First-principles data

[TASK on r²SCAN geometries] F-43m phase of InAs with Zn-for-In substitution at 6.25% of the In positions (doping level 1.1×10²¹ cm⁻³), periodic array of neutral dopants, at the undoped r2SCAN+rVV10 lattice, no spin-orbit coupling (remark: not checked against measurements): free-hole density normalized to the dopant density (p/N_dop) = 1
[r²SCAN on r²SCAN+rVV10 geometries] N-substituted 2H-WS₂ (P63/mmc, 2.08% of S replaced, N_N = 7.7×10²⁰ cm⁻³), bulk layered crystal, periodic array of neutral dopants, at the undoped r2SCAN+rVV10 lattice, no spin-orbit coupling (remark: not checked against measurements; one dopant per cell can't show mixed charge states): free-hole density normalized to the dopant density (p/N_dop) = 1
[DFT-r2SCAN] Al-doped Si₃Ge (P-4m2, 1.04% of Si sites substituted, 3.8×10²⁰ cm⁻³), ordered alloy, periodic array of neutral dopants, site beside 2 Si and 2 Ge, at the undoped r2SCAN lattice, site symmetry mm2, no spin-orbit coupling (remark: not checked against measurements; another form is close in energy, and other methods may prefer it): free-hole density normalized to the dopant density (p/N_dop) = 1
[DFT-r2SCAN] Ga-doped Si₃Ge (P-4m2, 2.08% of Si sites substituted, 7.5×10²⁰ cm⁻³), ordered alloy, periodic array of neutral dopants, site beside 2 Si and 2 Ge, at the undoped r2SCAN lattice, site symmetry mm2, no spin-orbit coupling (remark: not checked against measurements; another form is close in energy, and other methods may prefer it): free-hole density normalized to the dopant density (p/N_dop) = 1
[TASK on r²SCAN geometries] Si3Ge (P-4m2) with Al on 3.12% of the Ge sites (3.8×10²⁰ cm⁻³), ordered alloy, periodic array of neutral dopants, at the undoped r2SCAN lattice, no spin-orbit coupling (remark: not checked against measurements): free-hole density normalized to the dopant density (p/N_dop) = 1
[HSE06 on r²SCAN geometries] Be-doped GaAs (F-43m, 8.1×10²⁰ cm⁻³, 3.7% of Ga sites substituted), periodic array of neutral dopants, at the undoped r2SCAN lattice, no spin-orbit coupling (remark: not checked against measurements): free-hole density normalized to the dopant density (p/N_dop) = 1, calculated E_g (undoped host) = 1.318 eV
[DFT-r2SCAN] c-Si (Fd-3m) at a substitutional Al doping level of 9.2×10²⁰ cm⁻³ (atomic fraction 1.85%), periodic array of neutral dopants, at the undoped r2SCAN lattice, no spin-orbit coupling (remark: not checked against measurements): free-hole density normalized to the dopant density (p/N_dop) = 1
[TASK on r²SCAN geometries] F-43m phase of InP with Si-for-P substitution at 6.25% of the P positions (doping level 1.2×10²¹ cm⁻³), periodic array of neutral dopants, at the undoped r2SCAN+rVV10 lattice, no spin-orbit coupling (remark: not checked against measurements): free-hole density normalized to the dopant density (p/N_dop) = 1
[DFT-r2SCAN] InAs (F-43m) with Ge on 3.7% of the As sites (6.6×10²⁰ cm⁻³), periodic array of neutral dopants, at the undoped r2SCAN+rVV10 lattice, no spin-orbit coupling (remark: not checked against measurements): free-hole density normalized to the dopant density (p/N_dop) = 1
[LAK on r²SCAN+rVV10 geometries] hexagonal MoSe₂ (2H, P63/mmc) with 12.5% Ta occupancy of the Mo site (2.0×10²¹ Ta atoms/cm³), bulk layered crystal, periodic array of neutral dopants, at the undoped r2SCAN+rVV10 lattice, no spin-orbit coupling (remark: not checked against measurements): free-hole density normalized to the dopant density (p/N_dop) = 1
[TASK on r²SCAN geometries] Be-doped GaAs (F-43m, 6.9×10²⁰ cm⁻³, 3.12% of Ga sites substituted), periodic array of neutral dopants, at the undoped r2SCAN lattice, no spin-orbit coupling (remark: not checked against measurements): free-hole density normalized to the dopant density (p/N_dop) = 1
[TASK on r²SCAN geometries] Ge (Fd-3m) with Ga on 0.463% of the Ge sites (2.0×10²⁰ cm⁻³), periodic array of neutral dopants, at the undoped r2SCAN lattice, no spin-orbit coupling, conduction band edge taken at L (remark: not checked against measurements): free-hole density normalized to the dopant density (p/N_dop) = 1
[TASK on r²SCAN+rVV10 geometries] As-substituted 2H-MoSe₂ (P63/mmc, 2.08% of Se replaced, N_As = 6.7×10²⁰ cm⁻³), bulk layered crystal, periodic array of neutral dopants, at the undoped r2SCAN+rVV10 lattice, no spin-orbit coupling (remark: not checked against measurements): free-hole density normalized to the dopant density (p/N_dop) = 1
[DFT-r2SCAN] F-43m phase of SiGe with In-for-Si substitution at 6.25% of the Si positions (doping level 1.5×10²¹ cm⁻³), ordered alloy, periodic array of neutral dopants, at the undoped r2SCAN lattice, no spin-orbit coupling (remark: not checked against measurements): free-hole density normalized to the dopant density (p/N_dop) = 1
[r²SCAN on r²SCAN+rVV10 geometries] hexagonal MoSe₂ (2H, P63/mmc) with 6.25% As occupancy of the Se site (2.0×10²¹ As atoms/cm³), bulk layered crystal, periodic array of neutral dopants, at the undoped r2SCAN+rVV10 lattice, no spin-orbit coupling (remark: not checked against measurements): free-hole density normalized to the dopant density (p/N_dop) = 1
[HSE06 on r²SCAN geometries] 4H-SiC (P63mc) with Al on 2.08% of the Si sites (1.0×10²¹ cm⁻³), periodic array of neutral dopants, site beside 4 C (hexagonal), at the undoped r2SCAN lattice, site symmetry 3m, no spin-orbit coupling (remark: not checked against measurements; another form is close in energy, and other methods may prefer it): free-hole density normalized to the dopant density (p/N_dop) = 1